First-principles data

| Compound | Space group | System | Functional | Remark | Total magnetic moment per cell [μ_B] | Maximum site-projected spin moment [μ_B] |
|---|---|---|---|---|---|---|
| orthorhombic PbTiO₃ | Pmm2 | P substitutional on O (site 1 of 3), +0.75% biaxial strain in the (100) plane, 1/18 doping | PBE | - | 0.922 | 0.230 |
| monoclinic NaOH | - | F substitutional on O, 25% F-doped, under +0.75% (010) epitaxial strain | r2SCAN | - | 1 | 0.364 |
| monoclinic KNbO₃ | Pm | Hf substitutional on Nb, +2.25% biaxial strain in the (001) plane, 1/6 doping | PBE | doubtful: the moment doesn't fit the electron count, so bands are partly filled on this k-mesh | 0.552 | 0.039 |
| orthorhombic Ga₂AlPAs₂ | Imm2 | neutral P vacancy, cell size N_atoms = 30 | PW91 | doubtful | 0.326 | 0.031 |
| trigonal ordered Sc₀.₅Al₀.₅N | P3m1 | O substitutional on N (next to 3 Al and 1 Sc), 1 in every 18 substituted | LDA | doubtful | 0.135 | 0.023 |
| AgP2BiS6 | - | Si substituting for P (site 1 of 2) in a sheet, 1 in 6 | PBEsol | doubtful | 0.454 | 0.031 |
| triclinic InGa₄AlP₆ | P1 | neutral Ga vacancy (site 3 of 4), cell size N_atoms = 24 | PBEsol | doubtful | 0.211 | 0.035 |
| B2 CsCl | - | neutral Cs vacancy, cell size N_atoms = 32 | PBEsol | doubtful: the moment doesn't fit the electron count, so bands are partly filled on this k-mesh | 0.768 | 0.042 |
| ZrO2 | P42/nmc | Y substituting for Zr, 1 in 8 | PBEsol | - | 0.906 | 0.058 |
| cubic ordered Sc₀.₂₅Al₀.₇₅N | Pm3̄m | O substitutional on N (next to 6 Al), O doping level: 6.25% | vdW-DF-C09 | doubtful | 0.304 | 0.039 |
| monoclinic GeSi₂N₄ | P2₁/m | In substitutional on Ge, 1 in every 4 substituted | PBEsol | doubtful: the moment doesn't fit the electron count, so bands are partly filled on this k-mesh | 0.689 | 0.136 |
| Sc3InN4 | Cmmm | neutral N vacancy (next to 1 In and 5 Sc), 32-atom cell | PBEsol | doubtful | 0.325 | 0.031 |
| tetragonal LaOF | P4/nmm | neutral La interstitial, cell size N_atoms = 24 | PBEsol | - | 1 | 0.192 |
| CdI2 | - | Ga substituting for Cd in a sheet, 1 in 12 | BLYP+D3(BJ) | - | 0.999 | 0.267 |
| InAl2N3 | P3m1 | neutral N vacancy (site 3 of 6), 48-atom cell | WC | doubtful | 0.154 | 0.004 |
| rhombohedral HfSn₃S₈ | R3̄m | Bi substitutional on S (next to 3 Sn), 1 in every 32 substituted | optB88-vdW | doubtful | 0.417 | 0.036 |